Computed values

Calculations on a nearest-neighbor F(O)–H(i) pair in low quartz (silicon dioxide) (charge -1, spin 1/2, about C1 symmetry, nucleus: O with 2 Si at 1.59 to 1.68 Å, 3.62 Å from the atom with the most spin) with r2SCAN on HSE06 geometries (remark: this charge is never the stable one; in a test radical the isotropic part was over 25% off the all-electron value) yield an isotropic ¹⁷O hyperfine constant A_iso of -14.8 MHz and an axial component of the ¹⁷O hyperfine tensor, (A∥ − A_iso)/2 of -3.18 MHz.